Crystal, Space group, Case, Method, Remark, Highest power factor over relaxation time (300 K) [×10¹⁰ W/(m K² s)]
B2 Hf3 Ir5, "P4/mbm, tetragonal", free holes, r2SCAN with spin–orbit coupling, "The undoped crystal's own electrons and holes change the coefficient by 10 μV/K or more up to 10²¹ per cm³ at 300 K, up to 10²¹ at 600 K and up to 10²¹ at 900 K, and the second set's often at heavier doping and lower temperature too. Those values, of which some even have their sign reversed, hang on the overlap, and on giving electrons and holes the same relaxation time. r2SCAN can close a real gap. HSE06 gives these bands no gap", 3.2e-05